Calculated properties

optPBE-vdW predicts that In2Cu2SO3 [Cm, monoclinic] has an E_f of -1.02 eV/atom. DFT (r2SCAN) gives SrAuSi [Pmma] an E_f of -0.66 eV/atom. DFT (LDA) predicts that Cd4MgS3Te2 [R3m, rhombohedral] has an E_f of -0.59 eV/atom. DFT (LDA) predicts that Sn4S2SeTe [Cm, monoclinic] has an E_f of -0.38 eV/atom. hybrid DFT (HSE06) gives AlSc2N3 [Pmmm, orthorhombic] an E_f of -1.72 eV/atom. MS1 gives AlIn2NAs2 [I-4m2, tetragonal] an E_f of -0.12 eV/atom. hybrid DFT (HSE06) gives Ga2InN2As [Imm2, orthorhombic] an E_f of -0.09 eV/atom. N12 predicts that HfMn3CuZn [R3m] has an E_f of -0.07 eV/atom. SCAN+rVV10 gives MgCuZn [I4mm] an E_f of -0.14 eV/atom. DFT (r2SCAN) gives KCuF2 [I-42d] an E_f of -1.93 eV/atom. DFT (LDA) gives AlTlO2 [P6_3/mmc, hexagonal] an E_f of -2.24 eV/atom. DFT (LDA) gives HfTaC2 [Pmmn] (remark: doubtful: it includes the strain energy of another functional's geometry) an E_f of -0.93 eV/atom. MS0 predicts that TaNbInC [P-6m2] has an E_f of -0.42 eV/atom. DFT (r2SCAN) gives PdIrGe4 [P4/mmm, tetragonal] an E_f of -0.18 eV/atom. hybrid DFT (HSE06) gives Zn2Be3Se2Te3 [R3m, rhombohedral] an E_f of -0.62 eV/atom. DFT (PBEsol) gives Sc2CAs [P63/mmc] an E_f of -0.89 eV/atom.